DFT results

Calculations on the (0001) surface of CoNi2 (space group P-3m1) (6.0 Å film) with r2SCAN-L yield a magnetic moment of 1.07 μB per atom.